crystal  space group  system  theory  remark  result
TiN(111), with a full layer of O in the places of the next N, and H on one O in three  -  reaction O-H* + Mo(MeCp)(CO)2(NO) → O-Mo(CO)2(NO)* + MeCpH (Mo(MeCp)(CO)2(NO) = dicarbonyl(methylcyclopentadienyl)(nitrosyl)molybdenum), 0.93 nm² cell  optB88-vdW//r2SCAN+rVV10  not checked against measurements  reaction energy including product desorption, relative to the separated reactants -0.38 eV
Cl-covered Si(001)-2×1, with one C atom just under the site  -  reaction SiCl2(g) + Cl* → SiCl3* (insertion in a surface bond) at a surface Si atom, 2.36 nm² cell  ωB97M-V//r2SCAN+rVV10  not checked against measurements  E<sub>ads</sub> of the unreacted molecule (negative = bound) -0.35 eV; reaction energy ΔE, separated reactants → product -1.19 eV
amorphous Si3N4 with 4.3 F and 4.3 NH per nm²  -  etch step F2(g) → F (on a further H) + F (on a further N), with the surface's N-H parted, which frees HF (the first reaction of F2 near the Si-N back bond of (*N)SiF3; once the site has reacted with 2 HF), at a site with one Si that starts bonded to F at 1.57, F at 1.58, F at 1.58 and N at 1.67 Å, 1.16 nm² cell  r2SCAN+rVV10  its edge-sharing tetrahedra may be unusually reactive; one patch of a glass that a learned potential made; one site of one small amorphous model; the surface is metastable, as it has a lower form  ΔZPE of reaction, from isolated reactants to product 0.06 eV
boron nitride  No. 216  H<sub>i</sub>-V<sub>N</sub>, charge 0, atom: B with 1 H at 1.11 Å and 3 N at 1.54 Å, 1.1 Å from the defect  r2SCAN meta-GGA  -  QTAIM atomic charge of B in the ground state 2.05 e; Δq<sub>Bader</sub>(B) relative to the pristine bulk -0.14 e
bare Ru(0001)  -  reaction MoO2Cl2 → MoOCl2* + O* at a full inhibitor layer of butylphosphonic acid (bound by BuPO3H2 → PC4H10O3* + ½ H2; 5.7 per nm²), 1.57 nm² cell  optB88-vdW//r2SCAN+rVV10  not checked against measurements; an inhibitor lifts off the surface, over an unknown barrier; includes a rearrangement of the surface; other bonds change too; the inhibitors move aside, over an unknown barrier; the reference layer relaxed to a lower form; the top may be a constrained point on the way into the layer  saddle-point energy relative to the isolated reactants 1.16 eV; inhibitor-induced shift in transition-state energy (inhibited minus uninhibited surface, each at its best site) 3.63 eV
Sb-substituted SiGe (F-43m, 3.12% Sb occupancy on the Ge site, 7.3×10²⁰ cm⁻³)  -  ordered alloy, periodic array of neutral dopants, at the undoped r2SCAN lattice, no spin-orbit coupling  r2SCAN meta-GGA  not checked against measurements  E<sub>V</sub>(doped) − E<sub>V</sub>(undoped) with the host cores aligned -0.044 eV; unfolded spectral weight of the valence band maximum 100 %; Sb-projected weight of the valence-band edge 2.4 %; ΔE<sub>CBM</sub> (doped minus undoped, host cores aligned) -0.057 eV; spectral weight retained by the conduction band edge 99 %; Sb contribution to the conduction band minimum 4.5 %
H interstitial near SiO<sub>2</sub> on both polar faces of GaN  -  3.9 Å into the amorphous SiO2 from interface 2, the N face, (000-1), of GaN against SiO2, bonded to 1 O at charge +1, bonded to 1 Ga at charge -1  HSE06 hybrid DFT  one site in one model  net spin moment, q = +1 0.00 μB; nearest-neighbor distance of the H atom, to O, charge state +1 0.970 angstrom; partial charge of the hydrogen atom from intrinsic atomic orbitals, charge state +1 0.44 e
one N atom replacing one O atom in amorphous In-Ga-Zn oxide (In:Ga:Zn atomic ratio 2:1:3)  -  at an O site originally bonded to Ga at 1.86 Å, Zn at 1.99 Å, Zn at 2.07 Å, In at 2.24 Å, Fermi level at the conduction band minimum, against ½N2 and ½O2  HSE06 hybrid DFT  a learned potential made the glass; not checked against measurements, and a related check on crystals missed; one site in one model  energy required to form the defect in charge state +1 5.79 eV; energy required to form the defect in charge state -1 3.35 eV
atomic F adlayer on Si-terminated NbSi<sub>2</sub>(10-12)  -  1.53 nm² cell  rev-vdW-DF2  not checked against measurements; the surface itself rearranges  average formation energy per adsorbate at a coverage of 7.8 nm⁻², relative to gas-phase F<sub>2</sub> -3.99 eV; average formation energy per adsorbate at a coverage of 9.8 nm⁻², relative to gas-phase F<sub>2</sub> -3.95 eV; average formation energy per adsorbate at a coverage of 11.7 nm⁻², relative to gas-phase F<sub>2</sub> -3.93 eV; average formation energy per adsorbate at a coverage of 13.7 nm⁻², relative to gas-phase F<sub>2</sub> -3.91 eV
Se-site Y in free-standing 1T-PtSe<sub>2</sub> single layer  -  -  r2SCAN+rVV10  depends on the cell's size; the same atoms are lower as another defect; a lower bound, as the guest's own compounds aren't counted; not checked against measurements  formation energy of the neutral defect (Pt-rich, Y from hcp Y) -0.89 eV; formation energy of the neutral defect (Se-rich, Y from hcp Y) -0.35 eV
non-crystalline In-Zn oxide of metal composition In:Zn = 1:3  -  O atom (bonded to 4 Zn; 3.09 Å from the defect) at an O vacancy (charge +2; the missing O was bonded to 1 In and 3 Zn; nearest metals Zn at 1.9 Å, In at 2.6 Å, Zn at 2.7 Å, Zn at 2.7 Å and Zn at 3.1 Å)  LAK on r2SCAN geometries  such values missed their lab check; a learned potential made the glass  ¹⁷O QCC (C_Q) 1.55 MHz
(100) surface of HfF<sub>4</sub>  -  reaction Hf* + 4 F* + Hacnac(g) → Hf vacancy + HfF3(acnac)(g) + HF(g) (acnac = 4-iminopent-2-en-2-olate) at a top Hf atom (originally bonded to 6 F), 1.52 nm² cell  r2SCAN+rVV10  this method missed its lab check on which materials etch  overall reaction energy, normalised to the number of atoms removed 3.39 eV
polar orthorhombic (Pca21) HfO2 with Gd on 12.5% of the cation sites, Ge on 6.25% of the cation sites and compensating vacancies on 3.12% of the O sites  -  stress-free, one quasi-random Hf26Gd4Ge2O62 cell, single domain, axis 1 the long one and 3 along the polarization as counted from fluorite  r2SCAN+rVV10  not checked against measurements  elastic stiffness constant C<sub>44</sub> 68 GPa; elastic stiffness constant C<sub>55</sub> 64 GPa; elastic stiffness constant C<sub>66</sub> 94 GPa
reaction MoCl<sub>4</sub>(g) + SiH<sub>2</sub>Cl<sub>2</sub>(g) → Mo(SiHCl<sub>2</sub>)Cl<sub>3</sub>(g) + HCl(g)  -  -  transition-state theory with Eckart tunneling on PBE0-D3(BJ)//ωB97X-D3(BJ) (ωB97X-V for some structures)  not checked against measurements  log₁₀ of the second-order rate constant (cm³ molecule⁻¹ s⁻¹) in the infinite-pressure limit at 100 °C -31.3; log₁₀ of the second-order rate constant (cm³ molecule⁻¹ s⁻¹) in the infinite-pressure limit at 200 °C -27.7; log₁₀ of the second-order rate constant (cm³ molecule⁻¹ s⁻¹) in the infinite-pressure limit at 300 °C -25.2; log₁₀ of the second-order rate constant (cm³ molecule⁻¹ s⁻¹) in the infinite-pressure limit at 400 °C -23.5
(0001)-oriented α-quartz (SiO<sub>2</sub>) with 9.7 × 10¹⁴ geminal surface hydroxyls per cm²  -  etch step (*O)2SiF2 + H2O(g) + H2O(g) → (*O)SiF2(OH) + *OH + H2O(g) (H2O breaking the Si-O back bond, with a second H2O as the proton's relay), 1.44 nm² cell  r2SCAN+rVV10  -  E<sub>HOMO</sub> − E<sub>vac</sub> of the slab (after the step, any gaseous product desorbed) -8.19 eV; lowest unoccupied energy level of the slab relative to vacuum after the reaction step and removal of any gaseous product -1.91 eV; Δμ per cell along the outward normal (final minus initial surface, any gaseous product removed) 0.03 e Å
the reaction Mo(CH2CHCH2)* + O* → Mo(CH2CCH2)* + OH* on Mo(111)  -  -  harmonic transition-state theory on optB88-vdW//rev-vdW-DF2  the same calculation in rev-vdW-DF2 missed its lab check on barriers  log10 k<sub>fwd</sub> (s⁻¹ per site, unit coverages) at 200 °C 0.3; log10 k<sub>fwd</sub> (s⁻¹ per site, unit coverages) at 300 °C 2.4; log10 k<sub>fwd</sub> (s⁻¹ per site, unit coverages) at 400 °C 4.0; lg(k<sub>rev</sub>/s⁻¹) at 300 °C, site-normalised, unit coverages 7.6
copper  No. 225  freestanding 1.86 nm thick membrane with (111) surface orientation, made, 9 atomic layers  r2SCAN meta-GGA  -  N(E<sub>F</sub>) 0.294 states/(eV atom)
Pt(111), with a quarter layer of O in fcc hollows (2×2)  -  etch step *Pt + *OH + HF(g) → *Pt-F + H2O(g) (HF turning OH into H2O; once the site has reacted with 1 HF), 1.07 nm² cell  transition-state theory on rev-vdW-DF2//r2SCAN+rVV10  not checked against measurements; a lower path may exist; its electronic state is in doubt; the products lie above the transition state  log10 of the reaction rate per free site (s⁻¹) from the gas at 1 Torr and 600 °C 4.8; log10(k/s⁻¹) from the adsorbed state at 25 °C 11.6; log10(k/s⁻¹) from the adsorbed state at 250 °C 12.1; log10(k/s⁻¹) from the adsorbed state at 600 °C 12.3
Mg2/H-Si(111), with one H on every top Si atom  -  lowest form found, unreacted with the surface  rev-vdW-DF2  the same calculation in r2SCAN+rVV10 missed its lab check  E<sub>b</sub>/n relative to isolated adatoms (positive = attractive) 0.06 eV; single-atom removal energy, referenced to an isolated adatom on the surface 0.11 eV; ΔE per atom relative to bulk metal 1.18 eV; average binding energy per atom of the supported cluster, free-atom reference (positive = bound) 0.20 eV
P-substituted SiGe (F-43m, 3.12% P occupancy on the Ge site, 7.3×10²⁰ cm⁻³)  -  ordered alloy, periodic array of neutral dopants, at the undoped r2SCAN lattice, no spin-orbit coupling  r2SCAN meta-GGA  not checked against measurements  no. of mobile electrons per dopant atom 1
the gas-phase oxidative addition CuI + H2 → CuH2I  -  -  PBE0-D3(BJ)//ωB97X-D3(BJ)  the same calculation in ωB97M-V missed its lab check on activation energies  enthalpy of activation at 298 K (triplet pathway, from separated reactants) 291.8 kJ/mol
NiSi(010) (clean surface, Pnma indexing, b = shortest axis)  -  surface Ni atom (bonded to H and 5 Si, and to Si of the adsorbate; 0.2 Å above the adsorbate-free surface's top heavy atom) beside intact adsorbed SiH2(NMe2)2, coverage 0.89 per nm²  r2SCAN+rVV10  the thin slab distorts; the surface is metastable, as it has a lower form  interatomic distance between bonded Ni and H atoms 1.60 angstrom; minimum Ni–Si bond length 2.37 angstrom; longest Ni-Si bond distance 2.61 angstrom; nickel–silicon bond distance to the adsorbate 2.28 angstrom
Ag at the coincidence heterointerface formed by Ta-terminated trigonal Ta<sub>2</sub>N(0001) and Cu(111)  -  one solute atom per 0.72 nm², matched at 13:9 surface cells, rotated by 13.9°, Ta2N strained by -1.2% and -1.2%  r2SCAN meta-GGA  this method missed its lab check; an idealized interface, with no sites tried inside the Ta2N; the conductor would break within itself first  Rice-Wang change in work of separation per solute atom, solute on the Ta<sub>2</sub>N fracture surface (negative if embrittling) -0.59 eV; ΔW<sub>sep</sub>/A, solute on the Ta<sub>2</sub>N fracture surface -0.13 J/m²
tantalum carbide  No. 225  silver diffusion by exchange with a vacancy, on Ta's site, paired with a vacancy of Ta  RPBE on r2SCAN geometries  not checked against measurements; activation energies built on it missed their lab check  3D migration barrier 4.31 eV; energy of the highest solute–vacancy exchange transition state above the lowest-energy solute–vacancy pair 0.60 eV